Computed values

formula, space group, method, result
TmBe13, Fm-3c, r²SCAN, colour CIELAB (L*) 75; colour CIELAB (a*) -1; colour CIELAB (b*) 4; colour CIELAB (C*) 4
C13H17NO3, #2, r2SCAN+rVV10, bulk over shear modulus 2.24; longitudinal sound speed 3.90 km/s; transverse sound speed 2.06 km/s; mean sound speed 2.30 km/s; Debye temperature 336 K; minimum lattice thermal conductivity 1.1 W/(m K)
MgZnF4, #30, GW (G₀W₀@r2SCAN), calculated band gap 9.58 eV
V3AuC, Pm-3m, r²SCAN, mean spins with what they induce (V) 1.11 μB
SrTa2S6, #12, r2SCAN+rVV10, electron mass (along b) 0.47 m_e; electron mass (at 5° from the normal to the bc plane) 1.3 m_e; electron mass (at 5° from c) 9.4 m_e
Hf2WGa2, #127, r²SCAN, colour CIELAB (L*) 71; colour CIELAB (a*) -3; colour CIELAB (b*) -4; colour CIELAB (C*) 5
C34H32N2O4, #2, r2SCAN+rVV10, "electrons per atom (filled shells, N 2p) 3.8; band centre from the valence band top (filled shells, N 2p) -8.19 eV"
Li5H4F, #166, r2SCAN shifted to the HSE06 gap, refractive index at long wavelengths 1.78; electronic permittivity 3.16; refractive index at 589 nm 1.83; birefringence at long wavelengths 0.031; birefringence at 589 nm 0.038; Abbe number 21
soddyite (U2SiO8·2H2O), -, r²SCAN, elastic constant (C44) 29.0 GPa; elastic constant (C55) 20.1 GPa; elastic constant (C66) 43.4 GPa
Ir3Zn7, #12, r²SCAN, shear modulus 65.2 GPa; Young's modulus 174 GPa; Poisson ratio 0.33; density 12.6 g/cm³; hydrostatic bulk modulus 175 GPa; universal anisotropy index 1.1
sulfur, #5, r2SCAN+rVV10, hole mass (at 9° from c) 0.83 m_e; hole mass (along b) 2.1 m_e; hole mass (at 9° from the normal to the bc plane) 8.6 m_e
C18H28N4O2S2Si, #2, r2SCAN+rVV10, shear modulus 5.8 GPa; Young's modulus 14.8 GPa; Poisson ratio 0.29; density 1.38 g/cm³; hydrostatic bulk modulus 11.5 GPa; universal anisotropy index 2.0